- TiSi2 (titanium disilicide) (space group Fddd, No. 70), interstitial boron (B_{i}) diffusion, parallel to [001], the direction of lowest diffusivity, lattice parameters ordered a < b < c: r2SCAN + harmonic transition-state theory (remark: not checked against measurements) log10 of the diffusivity in m²/s (100 °C) -33.1, log10 of the diffusivity in m²/s (400 °C) -21.0, log10 of the diffusivity in m²/s (800 °C) -15.4, activation energy of diffusion (Arrhenius slope at 400 °C) 2.01 eV, log10 of the diffusion prefactor D0 in m²/s (400 °C) -5.9